When Ag3CuTl4Te8 (P-4, #81) is calculated with DFT (LDA) (remark: doubtful: it includes the strain energy of another functional's geometry), the ΔHf is 0.0 eV per atom.

When Pb4SbBr5 (C2/m, #12) is calculated with DFT-HSE06, the ΔHf is -0.8 eV per atom.

When CaZnCdSeO6 (R3, #146) is calculated with DFT-PBEsol, the ΔHf is -1.4 eV per atom.

When Fe6CdSi (R-3m) is calculated with PET-OMat-S (machine-learned potential), the ΔHf is 0.0 eV per atom.

When Cu2GeP2 (I-42d, #122) is calculated with DFT-r2SCAN, the ΔHf is 0.0 eV per atom.

When Rb2NbBr4I2 (I4/mmm, #139) is calculated with MS2 (remark: doubtful: it includes the strain energy of another functional's geometry), the ΔHf is -1.3 eV per atom.

We ran MS0 on ZrOI2 (R3m, #160) (remark: doubtful: it includes the strain energy of another functional's geometry) and found that its ΔHf is -1.9 eV per atom.

We ran DFT-PBEsol on TiW2Al5 (P4/mmm) and found that its ΔHf is -0.2 eV per atom.

We ran DFT-HSE06 on TiMo5 (Cmmm, #65) and found that its ΔHf is -0.1 eV per atom.

When Nb11W (Immm, #71) is calculated with DFT-HSE06 (remark: doubtful: it includes the strain energy of another functional's geometry), the ΔHf is 0.0 eV per atom.

We ran DFT-r2SCAN on Cu4CdHgI8 (Amm2, #38) and found that its ΔHf is -0.5 eV per atom.

When In2SnO (P63/mmc, #194) is calculated with DFT-PBEsol, the ΔHf is -0.5 eV per atom.

When Ba2Ca2ZnCu (Amm2, #38) is calculated with PET-OMat-S (machine-learned potential), the ΔHf is -0.1 eV per atom.

We ran DFT-r2SCAN on GaAl5B2N8 (P3m1, #156) and found that its ΔHf is -1.2 eV per atom.

When Ag3AlS4 (I-42m, #121) is calculated with OFR2 (remark: doubtful: it includes the strain energy of another functional's geometry), the ΔHf is -0.4 eV per atom.

When PbCd2Se2Te (Immm) is calculated with DFT (LDA) (remark: doubtful: it includes the strain energy of another functional's geometry), the ΔHf is -0.4 eV per atom.